Simulation summary

| crystal | space group | system | functional | remark | result |
|---|---|---|---|---|---|
| Fe3ZnC | R-3m | - | r2SCAN | - | magnetic moment per atom 0.00 μ_B/atom |
| Sc3ReO | C2/m | - | the Boltzmann equation for a metal (r²SCAN, scaled by Ziman's formula, with PBEsol's spin-orbit correction) | - | electrical resistivity due to phonon scattering at 77 K in the Ziman approximation, using r2SCAN with any correction for spin-orbit interaction 9.88 uOhm cm |
| chalcopyrite CuGaSe2 | I-42d | temperature: 300 | Boltzmann equation in the hybrid HSE06 | - | HSE06-BTE ⟨κ_l⟩ at 300 K 7.04 W m⁻¹ K⁻¹; lowest directional lattice thermal conductivity at 300 K from the Boltzmann transport equation with HSE06 6.66 W m⁻¹ K⁻¹; lattice thermal conductivity anisotropy ratio κ_max/κ_min at 300 K (BTE, HSE06) 1.17; HSE06 mean relative line width of the phonon modes at 300 K from the Peierls-Boltzmann equation 1.77 % |
| Ca2LaRuO6(010) surface | Pc | - | r2SCAN | - | ionization potential 5.29 eV |
| HgCd3Se4 | P-43m | - | r²SCAN+rVV10 for the defects, against the other code's G0W0 band edges | - | p-type doping limit above the G0W0 VBM 0.38 eV; n-type dopability limit E_C − E_F (E_C from one-shot GW) -0.98 eV |
| WC-type osmium monoboride | - | - | r2SCAN | - | theoretical density 16.18 g/cc; energy relative to the most stable decomposition products -16 meV per atom; E_coh 7.42 eV per atom; DOS(E_F) 0.24 per eV per atom |
| TiV2Cr | Immm | (015) surface | r2SCAN | - | specific surface energy 2.21 J m-2 |
| Bi2Te3-type diindium tritelluride | - | - | r²SCAN+rVV10 | - | bulk modulus 35 GPa |
| Ba4Nb2O9 | P63/m | - | r2SCAN | - | magnetic moment per atom 0.00 μ_B/atom |
| Sn3Se4 | R-3m | - | HSE06+D3 | - | 4-phonon scattering normalised by total scattering for heat-transporting modes at 300 K (phonon Boltzmann equation, HSE06 hybrid DFT) 7.2 %; thermal-conductivity-weighted median phonon mean free path at 300 K from HSE06 BTE calculations 12.6 nm |
| HfCu2Al5 | I4/mmm | - | r2SCAN | - | theoretical density 6.13 g/cc; energy relative to the most stable decomposition products 27 meV per atom; DOS(E_F) 0.25 per eV per atom |
| Ca2Cu3Ga6 | P-62m | - | r2SCAN | - | shear modulus 37 GPa; E-modulus 94 GPa |
| DyV2Fe10(101) surface | Immm | - | r2SCAN | - | specific surface energy 2.27 J m-2 |
| Mg2CdSe3 | Cc | temperature: 300, mass of: Cd, mass: 24.3 | Boltzmann equation in r²SCAN+rVV10, with Cd's mass set to 24.3 | - | four-phonon contribution to the total scattering rate of heat-carrying phonons at 300 K with one element's mass modified (BTE, r2SCAN) 19.9 %; κ-weighted median phonon MFP at 300 K with mass substitution on one element (Boltzmann transport, r2SCAN meta-GGA) 101.6 nm; r2SCAN phonon thermal conductivity in the a direction at 300 K from Boltzmann transport theory with one element's mass artificially altered 12.64 W m⁻¹ K⁻¹; r2SCAN lattice thermal conductivity κ_lat in the b direction at 300 K from the Boltzmann transport equation with one element's mass altered 12.43 W m⁻¹ K⁻¹; κ_L along c at 300 K (r2SCAN BTE, mass of one atomic species changed) 12.41 W m⁻¹ K⁻¹ |
| AuTh4Se3 | I4/mmm | - | Boltzmann equation in r²SCAN+rVV10 | without scattering by electrons; metallic, and in good metals electrons carry most of the heat; the lattice part leaves out scattering by electrons, so may be too high | ratio of κ_L in the most conductive direction to that in the least conductive at 300 K (Boltzmann transport, r²SCAN) 1.42; worst-direction phonon thermal conductivity k_ph at 300 K (Boltzmann transport, r2SCAN) 20.35 W m⁻¹ K⁻¹; average κ_L at 300 K (BTE, r2SCAN) 26.08 W m⁻¹ K⁻¹ |
| aluminum monoselenide | P6_3/mmc | - | AMSET without the carriers' screening of phonons (r²SCAN's bands fitted to HSE06's, with spin-orbit coupling) | - | fraction of hole scattering due to polar phonons in the pure crystal at 600 K 79 %; p-type power factor anisotropy at 600 K (AMSET, best-axis peak over worst-axis value at the same doping) 5.2; maximum p-type power factor along the best axis at 600 K from AMSET 17.0 μW/(cm K²); AMSET electrical conductivity at 600 K for a hole concentration of 10¹⁹ cm⁻³ 28 S/cm; μ_p from AMSET at 600 K and 10¹⁹ holes/cm³ 17 cm² V⁻¹ s⁻¹ |